An In atom (with a share of the trapped electrons; neighbours O at 2.13, 2.17 and 2.20 Å; nearest metal Zn at 2.58 Å; 2.58 Å from the defect) at interstitial H (charge -1; as a hydroxyl; nearest metals Ga at 2.4 Å, Zn at 2.5 Å, Zn at 2.5 Å, In at 2.6 Å and In at 3.1 Å) in a-InGaZnO$_{4}$ at a low density of 5.24 g/cm³ was studied in r²SCAN ΔSCF (remark: not checked against measurements; a learned potential made the glass; metals trap two of the electrons, and in HSE06 such forms are almost never as stable as charge +1; includes a lasting rearrangement of the glass; without the cell's charged background, about 0.2 eV higher per unit of positive charge), where its In 3d core-level binding energy shift relative to the In average in the defect-free film equals -0.29 eV.